Computed values

With ωB97X-D3(BJ), we obtain for gaseous Ti(C5Me5)H3 (name: trihydrido(pentamethylcyclopentadienyl)titanium) a shortest center-to-ligand Ti-C distance of 2.305 Å, a maximum Ti–C distance (central atom to ligand) of 2.314 Å, a central atom–ligand distance d(Ti–H) of 1.713 Å, a smallest C5Me5-Ti-H angle of 108 degrees, a largest C5Me5-Ti-H angle of 109 degrees and a H–Ti–H angle of 110 degrees.